{"compound": "gaseous HfF4(NH3)", "system": "name: amminetetrafluorohafnium", "method": "ωB97X-D3(BJ)", "central atom–ligand distance d(Hf–F) [Å]": 1.929, "internuclear separation R(Hf–N) [Å]": 2.425, "minimum bond angle θ(F–Hf–F) [deg]": 100, "∠(F–Hf–F)_max [deg]": 117, "smallest F–Hf–N bond angle [deg]": 80, "maximum bond angle θ(F-Hf-N) [deg]": 180}
{"compound": "(101) surface of α-cristobalite SiO₂ with a single-silanol density of 4.9 nm⁻²", "system": "O atom (in C4H11OSi; bonded to C and Si; accepting 2 H bonds from O) of the adsorbed product of the step O-H* + SiMe3(OEt) → O-SiMe2(OEt)* + CH4, coverage 0.61 × 10¹⁴ cm⁻²", "method": "PBEsol ΔSCF on r2SCAN+rVV10 geometries", "remark": "its lab check passed, but had no case like this; the product may have lower forms", "EB(O 1s) (adsorbate-free surface E_vac = 0, calibrated to one experimental line) [eV]": 538.42, "EB(O 1s) − EB(substrate O 1s) [eV]": 0.48}
{"compound": "bare W(110)", "system": "dicarbonyl(methylcyclopentadienyl)(nitrosyl)molybdenum adsorbed on a full inhibitor layer of acetylacetone (enol) (bound by Hacac → C5H7O2* + ½ H2; 2.7 per nm²), less one molecule per cell,, 1.48 nm² cell", "method": "transition-state theory on rev-vdW-DF2//r2SCAN+rVV10", "remark": "not checked against measurements; the adsorbed molecule has taken so much charge that it has all but reacted; with estimated vibrations", "activation energy for molecular desorption from the Arrhenius equation at 250 °C [eV]": 5.85, "decadic logarithm of the molecular desorption rate constant in s⁻¹ at 150 °C": -47.6, "decadic logarithm of the molecular desorption rate constant in s⁻¹ at 250 °C": -34.2, "decadic logarithm of the molecular desorption rate constant in s⁻¹ at 350 °C": -25.2}
{"compound": "the gas-phase reaction Zn(NMe2)2 + H2O → Zn(NMe2)(OH) + HNMe2", "method": "ωB97M-V//PBE0-D3(BJ)", "remark": "not checked against measurements; the reactants first form a complex; the barrier from the reactants' complex may be much higher", "HTS − ΣH(separated reactants) at 298 K, one step [kJ/mol]": -25.3, "one-step Gibbs free energy barrier at 298 K and 1 bar relative to the separated reactants [kJ/mol]": 18, "one-step Gibbs free energy barrier at 500 K and 1 bar relative to the separated reactants [kJ/mol]": 47, "one-step Gibbs free energy barrier at 700 K and 1 bar relative to the separated reactants [kJ/mol]": 75}
{"compound": "HCl/Ge(100)-(2×1)-H (one H bonded to each dimer atom)", "system": "undissociated, 0.78 molecules/nm²", "method": "ωB97M-V//r2SCAN+rVV10", "remark": "not checked against measurements", "adsorption energy E_ads (negative = exothermic) [eV]": -0.22}
{"compound": "pair of neutral Sc and Sn atoms in vacuum", "system": "lowest state identified, spin-unrestricted SCF", "method": "scalar-relativistic r2SCAN", "Nα − Nβ at R = 1.3 Å": 1, "Nα − Nβ at R = 1.4 Å": 1, "Nα − Nβ at R = 1.5 Å": 1, "Nα − Nβ at R = 1.6 Å": 1, "Nα − Nβ at R = 1.8 Å": 1, "Nα − Nβ at R = 2 Å": 1}
{"compound": "pair of neutral Ni and Rh atoms in vacuum", "system": "lowest potential curve found, separated-atom asymptote set to zero", "method": "scalar-relativistic MP2", "remark": "not checked against measurements; far from CCSD(T), as second order isn't enough", "interaction energy ΔE_int at 1.4 Å [eV]": 13.07, "interaction energy ΔE_int at 1.5 Å [eV]": 6.030, "interaction energy ΔE_int at 1.6 Å [eV]": 1.502}
{"compound": "NH₃ + SiH₂(SiH₃)₂ → SiH₂(NH₂)(SiH₃) + SiH₄ (in water)", "system": "pure water as a continuum only, non-dissociated solutes at 1 mol/L", "method": "ωB97M-V/C-PCM//B3LYP-D4", "remark": "checked against only a few measurements", "reaction Gibbs energy ΔrG at 25 °C [kJ/mol]": -32.5}